Within r²SCAN+rVV10, one Kr atom in amorphous SiO2 (low density) (at the top of the barrier for crossing a ring of 9 Si and 9 O at one periodic cell's bottleneck, centred 2.76 Å from the nearest atom of the undisturbed structure, closest gas–glass contact Kr–O 2.98 Å) (remark: the glass is a bond-switching model) is found to have a highest harmonic frequency of the guest (host atoms fixed) of 110 cm-1 and a guest harm. vib. freq. (2nd highest, glass fixed) of 60 cm-1.